Within GGA-PBEsol, a neutral N-site vacancy (site 4 of 4) in ordered Sc0.875Al0.125N [Pmmm, #47] (32-site supercell, all Δμ = 0 relative to the elemental phases) is found to have a formation energy of 3.29 eV. Within GGA-PBEsol, Ga substituting for Hg (site 3 of 4) in MgHg4Te5 [Cm] (1 in 12) (remark: doubtful) is found to have a substitution energy of 0.07 eV. Ca2Ag2Te2ICl [C2/m, #12] was studied in DFT-LDA, where its theoretical band gap equals 1.73 eV. Within WC, the (100) surface of SnAs [I4mm] (9.9 Å film) (remark: doubtful: it includes the strain energy of another functional's geometry) is found to have a surface energy of 0.64 J/m2. Li substituting for Ni in CdNiC2O6 [R-3] (1 in 7) was studied in LDA+U, where its net spin moment of the cell equals 11 μB and its largest spin moment on one atom equals 1.715 μB. A neutral Sb-on-In antisite (next to 4 Sb) in In3Ga2P2Sb3 [Cm] (30-atom cell, from the pure elements) was studied in PET-OMat-S (machine-learned potential), where its formation energy equals 1.04 eV. A neutral N vacancy (site 1 of 3) in VW5N6 [P-6m2] (48-atom cell, from the pure elements) was studied in HSE (remark: doubtful: it includes the strain energy of another functional's geometry), where its formation energy equals -0.78 eV. Within GGA-PBEsol, Cr2As [P4/nmm, #129] (remark: doubtful) is found to have a theoretical band gap of 0.00 eV.